one-shot HSE06 on r2SCAN+rVV10 orbitals and geometries gives a free-standing (011) film of 5 cation layers cut from polar orthorhombic (Pmn21) HfO2 (indexed on a 3.4 × 5.1 × 3.8 Å cell, with 4 H2O taken up on each face per 43 Å² cell, faces named by its polarization as cut) (remark: the same calculation in r2SCAN+rVV10 missed its lab check; the film left that phase as it relaxed, and what it became depends on the search; rough, as the bare film leaves this phase) a mean H2O uptake energy per molecule, relative to the adsorbate-free film (negative if downhill) of -0.941 eV.

HSE06 on r2SCAN+rVV10 geometries gives a t-ZrO2 (001) slab in vacuum (P42/nmc, 2 cation layers) (Miller indices referred to a 3.6 × 3.6 × 5.2 Å cell, 2 H2O adsorbed per 26 Å² surface cell on each side) (remark: the same calculation in r2SCAN+rVV10 missed its lab check; the film left that phase as it relaxed, and what it became depends on the search) a mean H2O uptake energy per molecule, relative to the adsorbate-free film (negative if downhill) of -0.995 eV.

r2SCAN+rVV10 predicts that an unsupported 8-cation-layer (011) slab cleaved from ferroelectric o-Hf0.5Zr0.5O2 (Pca21) (polar axis [001], Hf planes alternating with Zr planes, adsorbed F⁻ (positive face) and F on O sites (negative face), each at a coverage of 1 per 37 Å²) (remark: not checked against measurements; rough, as the bare film leaves this phase) has a per-pair energy of placing charges on the bare film's surfaces by reaction with HF and elimination of H2O (negative means energetically favourable) of -2.327 eV.